At the DFT (r2SCAN) level, rhombohedral strontium yttrium silicide Sr3Y2Si3 in R-3m shows a density ρ of 3.00 g cm⁻³, an E_compound − E_competing phases of 203 meV atom⁻¹, a cohesive energy of 3.88 eV atom⁻¹ and an electronic density of states at the Fermi level N(EF) of 0.52 per eV per atom.